formula; symmetry; system; theory; result
Cs4SnS4; P-43m, #215; -; GGA-PBE; lattice constant a 7.124 Å
NiCoO2; R-3m, #166; point defect Fe_{Co}, site fraction 1/7; GGA-PBEsol; "lattice constant a 2.779 Å; lattice constant c 16.74 Å; mean distance from the doped site to its 6 nearest neighbours 1.890 Å; change in volume per atom 0.201 %"